Formula & System & Functional & Remark & Result \\
\hline
complex of one oxygen vacancy and 2 hydrogen atoms near the a-HfO₂/a-SiO₂ interface & a-HfO₂ side of interface 1, d = 1.2 Å & HISS & one site in one model; not checked against measurements & Eb relative to 2 free H atoms (positive if bound), at fixed charge q = 0 5.90 eV; binding energy against dissociation into 2 free H atoms (positive = bound), at EF = EC of amorphous HfO₂ 5.90 eV \\
complex of one oxygen vacancy and 2 hydrogen atoms near the interface of amorphous Al₂O₃ on single-layer WSe₂ & a-Al₂O₃ side of interface 1, d = 1.7 Å & HISS & one site in one model; not checked against measurements & Eb relative to 2 free H atoms (positive if bound), at fixed charge q = 0 4.86 eV; binding energy (positive if bound) relative to 2 free H atoms (Fermi level at the CBM of monolayer WSe2) 4.86 eV \\
an O vacancy with added 2 H near the interface of amorphous Al2O3 on amorphous SiO2 & 0.5 Å into the amorphous SiO2 from interface 1 & r2SCAN meta-GGA & one site in one model; a lower state of another sort isn't counted; includes a wider rearrangement of the stack; not checked against measurements & Eb relative to 2 free H atoms (positive if bound), at fixed charge q = +2 6.68 eV \\
O-vacancy–2H complex near the interface of an orthorhombic Hf₀.₅Zr₀.₅O₂(100) layer on amorphous SiO₂ & a-SiO₂ side of interface 1, d = 0.6 Å & r2SCAN meta-GGA & one site in one model; includes a wider rearrangement of the stack; not checked against measurements & Eb relative to 2 free H atoms (positive if bound), at fixed charge q = +2 4.53 eV; binding energy (positive if bound) relative to 2 free H atoms (Fermi level at mid-gap of orthorhombic Hf0.5Zr0.5O2) 4.53 eV \\
ordinary Si-Si bond with 2 additional hydrogen atoms close to the interface between SiO₂ and Si₀.₅Ge₀.₅(001) coherently strained to Si & at a depth of 1.6 Å in the Si₀.₅Ge₀.₅ from interface 1 & HISS & one site in one model; the passivant doesn't stay bonded at the defect; the defect moves or rebonds away from this site; its rebonding leaves an atom further out short of a bond; its depth differs with its charge; not checked against measurements & Eb relative to 2 free H atoms (positive if bound), at fixed charge q = +1 3.93 eV \\
Si vacancy with added 2 H near the interface of pseudomorphic Si0.75Ge0.25 on Si(001) & 3.4 Å from interface 1 on the Si side & r2SCAN meta-GGA & one site in one model; not checked against measurements & Eb relative to 2 free H atoms (positive if bound), at fixed charge q = +1 6.00 eV; Eb relative to 2 free H atoms (positive if bound), at fixed charge q = -1 6.05 eV; Eb relative to 2 free H atoms (positive if bound), at fixed charge q = -2 5.69 eV; energy released on binding 2 free H atoms, EF at mid-gap of Si₀.₇₅Ge₀.₂₅ 6.16 eV; binding energy relative to 2 free H atoms (positive if bound), Fermi level at the CBM of Si₀.₇₅Ge₀.₂₅ 5.88 eV \\
complex of one oxygen vacancy and 2 hydrogen atoms near the a-HfO₂/a-InGaZnO₄ interface & a-InGaZnO₄ side of interface 2, d = 2.0 Å & r2SCAN meta-GGA & one site in one model; a nearby site is lower; a lower state of another sort isn't counted; a lower structure may be missing; the passivant doesn't stay bonded at the defect; not checked against measurements & Eb relative to 2 free H atoms (positive if bound), at fixed charge q = +2 5.36 eV; passivation energy gain relative to 2 free H atoms (positive = bound), for the Fermi level at EV in a-InGaZnO₄ 8.82 eV; E_bind(2 H) referenced to free atoms, positive for binding, at EF = midgap of a-InGaZnO₄ 7.31 eV; binding energy against dissociation into 2 free H atoms (positive = bound), at EF = EC of amorphous InGaZnO₄ 5.80 eV \\